Computed values

formula, case, functional, remark, atoms-in-molecules (AIM) charge on W in the ground state [e], "Q_Bader of W (final state, incl. core-hole charge) [e]", highest minus lowest initial-state W 4f7/2 core-level shift (CLS) among like atoms [eV]
clean W(110), "surface W atom (bonded to 10 W, and to Cl of the adsorbate; level with the adsorbate-free surface's top heavy atom; one of 8 alike) beside reacted Si(nPr)Cl3 (split into C3H7Si (on W) and 3 × Cl (on W)), adsorbed at a surface density of 0.88 × 10¹⁴ per cm²", r2SCAN on r2SCAN+rVV10 geometries, other products may be lower, 0.15, -0.42, 0.12